Relaxed structures from a DFT study of Si on As's site at the As core of the perfect 60° dislocation in GaAs (F-43m)

They can include metastable forms and reference structures, such as a clean host or a free molecule. Learned potentials proposed many of the starting structures, and made any amorphous part.

The defect in the dipole's cell (As287Ga288Si, net moment 1 μB), relaxed in r2SCAN:
576
Lattice="18.9511 -19.7375 -0.8986 22.6495 19.7375 0.508 0 0 16.0337" pbc="T T T"
As 24.818 -0.431 -0.218
As 23.014 -3.706 0.016
Ga 18.345 -2.878 0.001
Ga 25.321 -2.868 0.018
Ga 23.18 -6.169 0.144
As 16.106 -3.747 0.086
Ga 11.599 -3.012 0.102
As 20.645 -16.857 0.207
Ga 23.019 -16.018 0.211
As 23.187 -13.553 0.237
As 25.605 -10.267 0.236
Ga 20.927 -9.45 0.22
As 20.873 -6.99 0.16
As 27.957 -6.913 0.212
Ga 16.269 -6.194 0.214
As 30.34 -3.431 0.189
Ga 16.126 -16.043 0.262
As 16.28 -13.59 0.319
Ga 25.548 -12.754 0.264
Ga 18.58 -12.741 0.261
As 18.624 -10.285 0.26
Ga 27.95 -9.428 0.283
Ga 30.301 -5.982 0.283
Ga 14.078 -9.514 0.38
As 14.029 -7.096 0.379
As 11.788 -10.301 0.503
Ga 32.88 -2.737 0.497
Ga 9.475 -6.359 0.596
As 7.163 -7.047 0.707
As 9.462 -3.964 0.699
As 40.436 -0.437 0.659
As 33.516 -0.318 0.728
Ga 35.923 0.441 0.683
As 36.466 2.864 0.832
Ga 5.173 -2.851 0.869
Ga 1.201 0.445 1.049
Ga 32.135 3.961 1.006
Ga 34.443 7.03 0.955
As 5.752 -0.429 1.063
Ga 8.176 0.394 1.123
As 32.13 6.351 1.058
As 8.833 2.789 1.151
As 29.898 3.109 1.155
Ga 27.563 7.076 1.245
Ga 29.814 10.279 1.155
Ga 11.367 3.522 1.338
As 11.315 6.046 1.282
As 13.661 9.461 1.289
As 27.522 9.497 1.256
Ga 25.332 13.592 1.337
Ga 25.449 3.743 1.418
As 18.41 6.161 1.423
As 25.314 6.188 1.357
Ga 13.662 6.947 1.351
Ga 20.717 6.988 1.413
As 20.672 9.448 1.382
Ga 16.007 10.282 1.359
Ga 22.976 10.283 1.353
As 23.029 12.74 1.379
As 16.067 12.767 1.36
Ga 18.427 13.561 1.4
As 25.506 16.046 1.415
As 16.261 2.857 1.496
As 23.213 2.863 1.516
Ga 18.568 3.697 1.513
As 18.627 16.023 1.457
Ga 20.999 16.865 1.465
As 14.387 -0.505 1.577
Ga 16.641 0.407 1.668
Ga 23.621 0.424 1.747
As 21.364 -0.436 1.77
As 28.27 -0.356 1.783
As 19.518 -3.713 2.027
Ga 14.896 -2.916 2.042
Ga 21.796 -2.878 1.991
As 26.603 -3.652 2.066
Ga 28.951 -2.765 2.125
Ga 30.274 0.892 2.052
Ga 19.537 -16.022 2.219
Ga 22.038 -12.73 2.242
As 22.093 -10.265 2.227
Ga 24.422 -9.449 2.231
As 17.42 -7.009 2.219
As 24.388 -6.974 2.165
Ga 19.698 -6.168 2.156
Ga 26.715 -6.131 2.193
As 12.676 -3.773 2.215
As 17.205 -16.888 2.252
As 19.711 -13.563 2.258
Ga 15.183 -12.746 2.338
As 29.118 -10.301 2.31
Ga 17.484 -9.458 2.267
As 31.478 -6.879 2.318
Ga 12.843 -6.207 2.339
As 15.207 -10.313 2.366
Ga 10.639 -9.515 2.522
Ga 33.857 -6.116 2.46
As 34.022 -3.636 2.507
As 10.608 -7.11 2.575
Ga 36.457 -2.862 2.569
Ga 6.078 -6.208 2.741
As 36.984 -0.433 2.676
Ga 39.362 0.416 2.673
As 6.171 -3.773 2.84
Ga 8.474 -3.091 2.77
Ga 32.572 0.721 2.772
Ga 35.461 3.78 2.856
As 35.54 6.204 2.937
As 2.294 -0.413 3.038
As 33.171 3.078 2.978
As 9.089 -0.729 3.091
Ga 4.675 0.44 3.07
As 5.21 2.87 3.107
Ga 30.996 7.115 3.084
As 30.966 9.52 3.137
Ga 7.65 3.638 3.158
Ga 28.764 3.906 3.176
As 7.76 6.125 3.175
As 28.717 6.315 3.232
Ga 10.135 6.916 3.267
As 24.115 9.458 3.349
Ga 12.49 10.333 3.274
Ga 26.396 10.308 3.277
As 26.429 12.745 3.322
As 12.68 2.735 3.363
As 26.599 2.915 3.427
As 14.885 6.14 3.378
As 21.885 6.162 3.422
Ga 17.214 6.978 3.414
Ga 24.164 7.008 3.366
As 17.184 9.452 3.372
Ga 19.513 10.269 3.387
As 19.575 12.733 3.401
Ga 21.904 13.566 3.394
Ga 24.437 16.893 3.436
Ga 13.173 0.275 3.513
As 19.767 2.863 3.541
Ga 15 3.66 3.46
Ga 22.043 3.706 3.505
As 22.104 16.024 3.457
As 17.87 -0.435 3.723
Ga 20.141 0.415 3.723
Ga 27.043 0.499 3.737
As 24.818 -0.428 3.792
As 23.013 -3.704 4.024
Ga 18.314 -2.871 3.994
Ga 25.32 -2.865 4.026
As 16.07 -3.739 4.069
As 20.651 -16.859 4.213
Ga 23.026 -16.024 4.216
As 23.191 -13.558 4.245
As 25.607 -10.273 4.247
Ga 20.927 -9.448 4.227
As 20.873 -6.988 4.167
As 27.957 -6.915 4.223
Ga 16.254 -6.184 4.212
Ga 23.18 -6.166 4.151
As 30.34 -3.432 4.197
Ga 16.125 -16.044 4.268
As 16.282 -13.592 4.324
Ga 25.552 -12.762 4.275
Ga 18.579 -12.739 4.267
As 18.624 -10.282 4.266
Ga 27.951 -9.43 4.295
As 13.991 -7.033 4.331
Ga 30.3 -5.983 4.292
Ga 11.655 -3.029 4.331
Ga 14.059 -9.466 4.358
As 11.164 -0.654 4.409
As 11.781 -10.285 4.504
Ga 32.878 -2.737 4.505
Ga 9.471 -6.364 4.613
As 7.162 -7.048 4.723
As 9.48 -3.978 4.737
As 40.447 -0.439 4.665
As 33.514 -0.318 4.735
Ga 35.919 0.441 4.688
As 36.465 2.864 4.839
Ga 5.18 -2.857 4.875
Ga 32.136 3.966 5.013
Ga 34.443 7.043 4.959
As 5.739 -0.443 5.075
Ga 8.165 0.342 5.086
Ga 1.219 0.441 5.05
As 32.131 6.357 5.064
As 8.833 2.753 5.16
As 29.9 3.112 5.163
Ga 29.815 10.28 5.165
Ga 11.361 3.472 5.322
As 11.317 6.016 5.286
Ga 27.562 7.077 5.254
As 13.659 9.454 5.298
As 27.523 9.498 5.265
Ga 25.335 13.59 5.344
Ga 25.447 3.742 5.426
As 18.408 6.159 5.431
As 25.314 6.188 5.366
Ga 13.655 6.937 5.359
Ga 20.715 6.986 5.421
As 20.672 9.447 5.39
Ga 16.005 10.278 5.368
Ga 22.977 10.283 5.361
As 23.032 12.739 5.387
As 16.067 12.764 5.368
Ga 18.427 13.56 5.408
As 25.513 16.043 5.421
As 16.256 2.846 5.502
As 23.21 2.863 5.524
Ga 18.56 3.695 5.521
As 18.629 16.022 5.466
Ga 21.003 16.864 5.473
As 14.445 -0.523 5.625
Ga 16.679 0.4 5.703
As 21.345 -0.436 5.77
As 28.273 -0.354 5.79
Ga 23.607 0.422 5.75
As 19.504 -3.71 6.021
Ga 21.784 -2.876 5.993
As 26.604 -3.651 6.073
Ga 14.932 -2.925 6.074
Ga 28.952 -2.764 6.133
Ga 30.277 0.895 6.059
Ga 19.536 -16.021 6.222
Ga 22.037 -12.728 6.246
As 22.093 -10.264 6.232
Ga 24.422 -9.447 6.237
As 17.411 -7.006 6.217
As 24.388 -6.973 6.171
Ga 19.691 -6.165 6.157
Ga 26.715 -6.129 6.2
As 17.206 -16.891 6.256
As 19.71 -13.562 6.262
Ga 15.18 -12.735 6.332
As 15.197 -10.298 6.343
As 29.119 -10.316 6.318
Ga 17.479 -9.455 6.27
As 31.476 -6.884 6.326
As 12.752 -3.869 6.326
Ga 12.871 -6.281 6.375
Ga 10.637 -9.524 6.535
Ga 33.854 -6.119 6.467
As 34.019 -3.638 6.514
As 10.611 -7.123 6.589
Ga 36.452 -2.864 6.574
As 36.979 -0.435 6.679
Ga 39.356 0.415 6.671
Ga 6.075 -6.208 6.754
Ga 8.467 -3.088 6.794
Ga 32.574 0.722 6.779
As 6.167 -3.775 6.856
Ga 35.462 3.783 6.861
As 35.539 6.208 6.94
As 33.172 3.08 6.984
As 9.071 -0.725 7.144
As 2.294 -0.414 7.052
Ga 4.679 0.434 7.081
As 5.208 2.864 7.118
Ga 30.995 7.112 7.093
As 30.964 9.514 7.147
Ga 7.651 3.614 7.162
Ga 28.763 3.905 7.183
As 7.762 6.107 7.185
As 28.716 6.313 7.24
Ga 10.138 6.894 7.27
Ga 12.487 10.327 7.282
Ga 26.395 10.306 7.286
As 26.427 12.743 7.332
As 12.671 2.714 7.367
As 26.598 2.914 7.435
As 14.88 6.128 7.385
As 21.883 6.161 7.43
Ga 17.209 6.971 7.422
Ga 24.163 7.007 7.374
As 17.181 9.446 7.38
As 24.114 9.457 7.358
Ga 19.511 10.266 7.395
As 19.575 12.731 7.408
Ga 21.904 13.565 7.401
Ga 24.442 16.891 7.443
Ga 13.153 0.256 7.523
As 19.765 2.861 7.549
Ga 14.992 3.645 7.466
Ga 22.041 3.705 7.514
As 22.107 16.023 7.465
Ga 20.15 0.415 7.743
Ga 27.042 0.497 7.741
As 17.884 -0.442 7.755
As 24.816 -0.429 7.794
As 23.009 -3.704 8.025
Ga 18.335 -2.877 8.011
Ga 25.317 -2.866 8.031
As 16.097 -3.748 8.096
As 20.643 -16.857 8.218
Ga 23.017 -16.015 8.218
As 23.186 -13.551 8.249
Ga 20.925 -9.449 8.231
As 20.87 -6.988 8.169
As 27.957 -6.916 8.229
Ga 16.267 -6.194 8.227
Ga 23.177 -6.167 8.156
As 30.34 -3.432 8.205
Ga 16.126 -16.043 8.27
As 16.28 -13.591 8.32
Ga 25.549 -12.759 8.275
Ga 18.579 -12.74 8.272
As 18.622 -10.283 8.268
As 25.605 -10.271 8.251
Ga 27.951 -9.432 8.298
As 14.024 -7.096 8.348
Ga 30.3 -5.983 8.299
Ga 14.075 -9.514 8.368
Ga 11.652 -3.06 8.359
As 11.785 -10.298 8.512
Ga 32.879 -2.736 8.513
As 11.161 -0.689 8.453
Ga 9.472 -6.38 8.627
As 7.161 -7.056 8.733
As 40.426 -0.438 8.667
As 33.516 -0.318 8.742
Ga 35.923 0.441 8.695
As 9.473 -3.994 8.754
As 36.466 2.865 8.844
Ga 5.176 -2.859 8.889
Ga 1.186 0.447 9.044
Ga 32.136 3.961 9.021
Ga 34.442 7.032 8.967
As 5.728 -0.445 9.105
Ga 8.168 0.325 9.148
As 32.13 6.351 9.072
As 8.824 2.74 9.185
As 29.899 3.107 9.17
Ga 29.813 10.272 9.175
Ga 11.35 3.444 9.33
As 11.317 5.998 9.299
Ga 27.561 7.074 9.262
As 13.657 9.447 9.306
As 27.521 9.494 9.274
Ga 25.448 3.742 9.434
As 18.404 6.151 9.439
As 25.313 6.187 9.374
Ga 13.651 6.928 9.366
Ga 20.712 6.982 9.43
As 20.669 9.443 9.399
Ga 16.002 10.274 9.375
Ga 22.974 10.28 9.369
As 23.028 12.737 9.396
As 16.064 12.76 9.376
Ga 18.423 13.557 9.414
Ga 25.331 13.587 9.353
As 25.509 16.039 9.433
As 16.249 2.833 9.512
As 23.212 2.862 9.532
Ga 18.555 3.686 9.53
As 18.622 16.02 9.471
Ga 20.992 16.862 9.474
As 14.411 -0.539 9.678
Ga 16.661 0.384 9.721
As 21.363 -0.438 9.779
As 28.269 -0.357 9.796
Ga 23.62 0.423 9.758
As 19.522 -3.715 10.034
Ga 21.798 -2.879 10.003
As 26.602 -3.653 10.079
Ga 14.949 -2.935 10.097
Ga 28.95 -2.765 10.14
Ga 30.275 0.889 10.064
Ga 19.534 -16.021 10.231
As 22.089 -10.264 10.24
Ga 24.419 -9.448 10.243
As 17.424 -7.015 10.228
As 24.385 -6.973 10.177
Ga 19.701 -6.171 10.168
Ga 26.713 -6.13 10.206
As 17.202 -16.885 10.265
As 19.708 -13.562 10.271
Ga 15.187 -12.759 10.341
Ga 22.035 -12.729 10.254
As 29.117 -10.312 10.322
Ga 17.485 -9.465 10.279
As 31.476 -6.882 10.333
As 12.79 -3.946 10.298
As 15.212 -10.33 10.353
Ga 12.885 -6.352 10.371
Ga 10.637 -9.544 10.544
Ga 33.855 -6.118 10.475
As 34.02 -3.637 10.522
As 10.61 -7.145 10.6
Ga 36.454 -2.862 10.584
As 36.982 -0.433 10.69
Ga 39.359 0.419 10.685
Ga 6.074 -6.217 10.763
Ga 8.474 -3.116 10.817
Ga 32.573 0.719 10.787
As 6.166 -3.781 10.867
Ga 35.462 3.778 10.87
As 35.54 6.2 10.949
As 2.242 -0.412 11.045
As 33.171 3.077 10.993
Ga 4.595 0.456 11.054
As 5.191 2.873 11.118
Ga 30.993 7.102 11.101
Ga 7.636 3.634 11.167
Ga 28.763 3.899 11.191
As 7.754 6.121 11.188
As 28.714 6.307 11.248
As 30.962 9.503 11.155
As 9.047 -0.751 11.253
Ga 10.133 6.901 11.269
Ga 12.487 10.328 11.288
Ga 26.393 10.303 11.294
As 26.425 12.741 11.341
As 12.659 2.702 11.405
As 26.597 2.911 11.443
As 14.876 6.121 11.395
As 21.883 6.161 11.438
Ga 17.207 6.966 11.431
Ga 24.163 7.006 11.382
As 17.178 9.442 11.388
As 24.112 9.455 11.365
Ga 19.508 10.263 11.403
As 19.569 12.728 11.416
Ga 21.896 13.562 11.408
Ga 24.416 16.889 11.441
Ga 14.996 3.638 11.482
Ga 22.044 3.705 11.521
As 22.088 16.02 11.469
As 19.769 2.86 11.556
Ga 13.28 0.296 11.667
Ga 20.168 0.415 11.745
As 17.907 -0.444 11.754
As 24.819 -0.431 11.805
Ga 27.044 0.495 11.751
As 23.014 -3.706 12.038
Ga 18.351 -2.879 12.021
Ga 25.321 -2.868 12.041
As 16.117 -3.757 12.105
As 20.643 -16.856 12.23
Ga 23.016 -16.018 12.229
Ga 20.926 -9.45 12.243
As 20.872 -6.99 12.183
As 27.956 -6.914 12.236
Ga 16.276 -6.206 12.236
Ga 23.18 -6.169 12.167
As 30.34 -3.432 12.213
Ga 16.125 -16.043 12.286
As 16.279 -13.59 12.34
As 23.185 -13.552 12.26
Ga 25.546 -12.755 12.284
Ga 18.579 -12.742 12.284
As 18.623 -10.285 12.282
As 25.603 -10.267 12.259
Ga 27.95 -9.43 12.305
As 14.044 -7.136 12.347
Ga 30.3 -5.983 12.307
Ga 14.086 -9.546 12.373
Ga 11.709 -3.309 12.356
As 11.285 -0.916 12.444
As 11.787 -10.307 12.524
Ga 32.879 -2.737 12.521
Ga 9.465 -6.42 12.642
As 7.15 -7.074 12.741
As 40.433 -0.436 12.683
Ga 35.922 0.441 12.706
As 9.46 -4.036 12.776
As 33.514 -0.318 12.751
Ga 5.138 -2.857 12.875
As 36.465 2.864 12.855
Ga 32.135 3.958 13.03
Ga 34.442 7.026 12.977
As 5.618 -0.425 13.059
Ga 1.198 0.446 13.071
Ga 7.978 0.367 13.12
As 32.129 6.347 13.082
As 8.788 2.745 13.179
As 29.899 3.106 13.18
Ga 29.807 10.256 13.182
As 11.309 6.019 13.302
Ga 27.559 7.067 13.27
As 13.657 9.452 13.313
As 27.515 9.486 13.282
Ga 11.337 3.48 13.352
Ga 25.447 3.738 13.442
As 18.409 6.158 13.448
As 25.311 6.183 13.382
Ga 13.653 6.935 13.374
Ga 20.716 6.985 13.437
As 20.67 9.445 13.407
Ga 16.004 10.277 13.383
Ga 22.973 10.28 13.377
As 23.023 12.736 13.402
As 16.064 12.763 13.384
Ga 18.425 13.559 13.424
Ga 25.323 13.587 13.358
As 25.481 16.04 13.43
As 16.263 2.841 13.524
As 23.211 2.86 13.54
Ga 18.566 3.695 13.537
As 18.624 16.022 13.481
Ga 20.996 16.865 13.489
As 14.494 -0.509 13.739
Ga 16.732 0.4 13.729
As 21.362 -0.438 13.792
As 28.271 -0.357 13.807
Ga 23.619 0.421 13.769
Ga 21.798 -2.879 14.016
As 19.522 -3.715 14.05
As 26.603 -3.653 14.089
Ga 14.961 -2.94 14.09
Ga 28.952 -2.766 14.15
Ga 30.276 0.889 14.077
Ga 19.535 -16.021 14.244
As 17.422 -7.015 14.245
As 24.387 -6.973 14.188
Ga 19.7 -6.171 14.18
Ga 26.715 -6.131 14.216
As 17.203 -16.887 14.278
As 19.709 -13.563 14.282
Ga 22.036 -12.729 14.266
As 22.091 -10.265 14.251
As 29.117 -10.305 14.331
Ga 17.483 -9.464 14.293
Ga 24.42 -9.447 14.254
As 31.477 -6.88 14.342
As 12.854 -4.043 14.325
Ga 15.184 -12.747 14.362
As 15.205 -10.314 14.386
Ga 12.919 -6.428 14.382
Ga 33.856 -6.117 14.484
As 34.02 -3.636 14.532
Ga 10.635 -9.551 14.555
As 10.621 -7.154 14.611
Ga 36.455 -2.862 14.594
As 36.981 -0.433 14.701
Ga 39.358 0.417 14.698
Ga 6.055 -6.23 14.764
Ga 8.383 -3.11 14.796
Ga 32.574 0.72 14.798
As 6.102 -3.797 14.854
Si 11.169 -0.897 14.938
Ga 35.462 3.779 14.881
As 33.171 3.078 15.003
As 35.54 6.202 14.962
As 8.853 -0.701 15.098
As 2.273 -0.412 15.072
Ga 4.644 0.451 15.109
As 5.197 2.876 15.134
Ga 30.992 7.1 15.111
Ga 7.635 3.642 15.172
Ga 28.762 3.899 15.2
As 7.754 6.128 15.198
As 30.96 9.501 15.164
As 28.713 6.307 15.258
Ga 10.131 6.911 15.281
Ga 12.488 10.331 15.296
Ga 26.388 10.298 15.302
As 26.41 12.733 15.346
As 12.68 2.801 15.411
As 14.89 6.15 15.401
As 21.883 6.161 15.447
Ga 17.219 6.985 15.439
Ga 24.162 7.004 15.391
As 17.186 9.456 15.397
As 24.109 9.452 15.374
Ga 19.515 10.271 15.412
As 19.575 12.734 15.425
Ga 21.902 13.567 15.419
As 26.597 2.911 15.452
Ga 15.022 3.676 15.49
Ga 22.046 3.706 15.53
As 22.099 16.024 15.483
Ga 24.43 16.893 15.461
Ga 13.097 0.37 15.575
As 19.771 2.862 15.566
As 17.912 -0.44 15.779
Ga 20.172 0.418 15.763
Ga 27.043 0.495 15.761
